Cd₂CaP₂ (space group P-3m1) was studied in PBE+D3, where its electron effective mass equals 0.11 m_e. half-Heusler MnNiSb (uniaxially strained by -1.2% along [001]) was studied in TPSS, where its magnetic moment equals 1.3 μB/atom. In the lab, unstrained MnNiSb (C1_b half-Heusler, F-43m) shows a saturation moment per atom of 1.33 μB.